Simulation summary

a-InGaZnO4 model prepared by cooling at 3 K/ps, O atom (bonded to 1 Ga and 2 Zn; 2.90 Å from the defect) at interstitial H (charge -1; as a hydroxyl; nearest metals Ga at 2.4 Å, Zn at 2.5 Å, Zn at 2.9 Å, Zn at 2.9 Å and Ga at 3.1 Å); DFT-r2SCAN (remark: such values missed their lab check; a learned potential made the glass; metals trap two of the electrons, and in HSE06 such forms are almost never as stable as charge +1); ¹⁷O QCC (C_Q) 5.18 MHz; electric-field-gradient (EFG) asymmetry η 0.39